Computed values

ωB97M-V/C-PCM//B3LYP-D4 run on H2F3⁻ pathway for Si–N cleavage of the SiO_xN_y model cluster Si(OSiH3)3-NHSiH3 in water, associative pathway, 3 additional explicit waters, etchant concentration 1 mol/L (remark: this method missed its lab check) finished: Gibbs energy ΔG of the post-reactive complex relative to the reactants at infinite separation (25 °C) = -7.6 kJ mol⁻¹
ωB97M-V/C-PCM//B3LYP-D4 run on HF/HCl-mediated aqueous cleavage of the Si-O bond, borosilicate glass cluster model Si(OH)3-OB(OH)2, 1 M pre-complexed etchant, +3 explicit H2O, associative route (remark: this method missed its lab check) finished: Gibbs energy ΔG of the post-reactive complex relative to the reactants at infinite separation (25 °C) = -1.3 kJ mol⁻¹
ωB97M-V/C-PCM//B3LYP-D4 run on Si–Si bond cleavage in the silicon cluster model SiF3-SiF3 by HF2⁻ in aqueous solution, associative pathway, 3 additional explicit waters, etchant concentration 1 mol/L (remark: this method missed its lab check) finished: Gibbs energy ΔG of the post-reactive complex relative to the reactants at infinite separation (25 °C) = -193.8 kJ mol⁻¹
ωB97M-V/C-PCM//B3LYP-D4 run on hydrolytic cleavage of the indium–nitrogen bond of the InN model compound InCl2(H2O)-NH2 by H3O⁺ in aqueous acid, hydrolysis in 1 M etchant with 3 extra explicit solvent waters (remark: this method missed its lab check; includes the metal's uptake of water; the metal may hold too few waters) finished: Gibbs energy ΔG of the post-reactive complex relative to the reactants at infinite separation (25 °C) = -33.5 kJ mol⁻¹
ωB97M-V/SMD//B3LYP-D4 run on Ge–N bond scission by HCl(aq) in the GeF3-NH2 cluster model of an oxidized Ge nitride surface, 1 M pre-complexed etchant, +3 explicit H2O, associative route (remark: this method missed its lab check) finished: Gibbs energy ΔG of the post-reactive complex relative to the reactants at infinite separation (25 °C) = -85.3 kJ mol⁻¹
PBE0-D3(BJ)/SMD//B3LYP-D4 run on rupture of the Si-N bond of Si(NH2)(OH)2-NHSiH3 (cluster model of silicon nitride) in aqueous solution by the anion HO2⁻ with its O-O bond kept, associative pathway, 3 additional explicit waters, etchant concentration 1 mol/L (remark: this method missed its lab check) finished: Gibbs energy ΔG of the post-reactive complex relative to the reactants at infinite separation (25 °C) = -23.7 kJ mol⁻¹
ωB97M-V/C-PCM//B3LYP-D4 run on HF2⁻ attack on a Sc(OH)F(H2O)-NHSc(OH)2(H2O) cluster representing ScN with Sc–N bond rupture in aqueous medium, microsolvated by 3 extra waters, 1 mol/L etchant, metal binds the entering ligand first (remark: this method missed its lab check; includes the metal's uptake of water; the metal may hold too few waters; forms with a further bridge, which can be much lower, were left out) finished: Gibbs energy ΔG of the post-reactive complex relative to the reactants at infinite separation (25 °C) = -248.3 kJ mol⁻¹
LC-ωPBE-D3(BJ)/SMD//B3LYP-D4 run on F⁻ attack on the Si-N bond of SiF2-NH in the SiF2NH(SiH2NH) ring, a silicon nitride cluster model, in water, associative pathway, 3 additional explicit waters, etchant concentration 1 mol/L (remark: this method missed its lab check) finished: Gibbs energy ΔG of the post-reactive complex relative to the reactants at infinite separation (25 °C) = -110.0 kJ mol⁻¹
ωB97M-V/SMD//B3LYP-D4 run on neutral Si–O bond hydrolysis in Si(OSiH3)F2–OSiH3 (SiO2 cluster model) in water, model with 2 extra explicit waters, reacting associatively in pure water (remark: this method missed its lab check) finished: Gibbs energy ΔG of the post-reactive complex relative to the reactants at infinite separation (25 °C) = 30.5 kJ mol⁻¹
ωB97M-V/SMD//B3LYP-D4 run on breaking of the Si-O bond in a cluster model of SiO2, SiF3-OSiF3, by HF with H3O⁺ participation in the aqueous phase, 1 M pre-complexed etchant, +3 explicit H2O, associative route (remark: this method missed its lab check) finished: Gibbs energy ΔG of the post-reactive complex relative to the reactants at infinite separation (25 °C) = 23.6 kJ mol⁻¹
ωB97M-V/C-PCM//B3LYP-D4 run on reaction of H2O2 with SnF3–OSn(OH)3 (model compound for SnO2) in water that cleaves the Sn–O linkage but not the reagent's O–O bond, microsolvated by 3 extra waters, 1 mol/L etchant, metal binds the entering ligand first (remark: this method missed its lab check; includes the metal's uptake of water; the metal may hold too few waters; forms with a further bridge, which can be much lower, were left out) finished: Gibbs energy ΔG of the post-reactive complex relative to the reactants at infinite separation (25 °C) = -119.0 kJ mol⁻¹
ωB97M-V/C-PCM//B3LYP-D4 run on the aqueous cleavage of the Si-O bond of Si(NH2)2(OH)-OSiH3 (a cluster model of silicon oxynitride) by water (helped by NH3), 3 further explicit waters, etchant at 1 mol/L, associative path (remark: this method missed its lab check) finished: Gibbs energy ΔG of the post-reactive complex relative to the reactants at infinite separation (25 °C) = 47.8 kJ mol⁻¹
PBE0-D3(BJ)/SMD//B3LYP-D4 run on Ta–O bond cleavage in TaO(OH)2-OTaO(OH)2 (a cluster model of Ta2O5) by Cl⁻ in aqueous solution, microsolvated by 3 extra waters, 1 mol/L etchant, metal binds the entering ligand first (remark: this method missed its lab check; includes the metal's uptake of water; the metal may hold too few waters; forms with a further bridge, which can be much lower, were left out) finished: Gibbs energy ΔG of the post-reactive complex relative to the reactants at infinite separation (25 °C) = -24.4 kJ mol⁻¹
ωB97M-V/C-PCM//B3LYP-D4 run on Si–Ge bond cleavage in Si(GeH3)3-GeH3 (a cluster model of SiGe) by aqueous F⁻ in the presence of NH4⁺, 1 M pre-complexed etchant, +3 explicit H2O, associative route (remark: this method missed its lab check) finished: Gibbs energy ΔG of the post-reactive complex relative to the reactants at infinite separation (25 °C) = 8.1 kJ mol⁻¹
ωB97M-V/C-PCM//B3LYP-D4 run on aqueous cleavage of the Si-P bond of SiH2(OH)-PH2 (a cluster model of phosphorus-doped silicon) by water (helped by NH3), associative pathway, 3 additional explicit waters, etchant concentration 1 mol/L (remark: this method missed its lab check) finished: Gibbs energy ΔG of the post-reactive complex relative to the reactants at infinite separation (25 °C) = -50.6 kJ mol⁻¹
PBE0-D3(BJ)/SMD//B3LYP-D4 run on Si–N bond cleavage in Si(NH2)3-NH2 (silicon nitride cluster model) via acid hydrolysis with aqueous H3O⁺, associative pathway, 4 additional explicit waters, etchant concentration 1 mol/L (remark: this method missed its lab check) finished: Gibbs energy ΔG of the post-reactive complex relative to the reactants at infinite separation (25 °C) = -135.4 kJ mol⁻¹